Calculated properties

Within DFT (PBEsol), ordered In0.25Ga0.75P (space group P-4m2, tetragonal) is found to have a bulk modulus of 80 GPa.

Within MACE-MPA-0 (machine-learned potential), SnNbO3 (space group Pm-3m, cubic) is found to have a bulk modulus of 191 GPa.